DFT results

Crystal, Space group, Functional, Result
BaAg2SiSe2S2, Fmm2, HSE06, highest zone-centre vibration of the computed cell 525.9 cm⁻¹
Al3InP3Sb, Pmm2, r2SCAN, highest zone-centre vibration of the computed cell 438.7 cm⁻¹; energy of mixing from In4P3Sb and Al4P3Sb in the Pmm2 structure 6.639 meV/atom
Mg2CdS3, Cc, PBEsol, highest zone-centre vibration of the computed cell 345.5 cm⁻¹; energy of mixing from CdS and MgS in the F-43m structure -0.867 meV/atom
Cs4Cu4Te3Se, Cm, HSE06, highest zone-centre vibration of the computed cell 297.5 cm⁻¹; energy of mixing from CsCuSe and CsCuTe in the Cmcm structure 3.464 meV/atom
CdInPSe, R3m, PBEsol, highest zone-centre vibration of the computed cell 333.3 cm⁻¹
B4 MgSe, -, PBEsol, highest zone-centre vibration of the computed cell 288.1 cm⁻¹
Sr2Ca2SiGeO8, C2, HSE06, highest zone-centre vibration of the computed cell 900.3 cm⁻¹; energy of mixing from Sr4SiGeO8 and Ca4SiGeO8 in the F222 structure 0.139 meV/atom
CaBiF5, C2/c, PBEsol, highest zone-centre vibration of the computed cell 426.5 cm⁻¹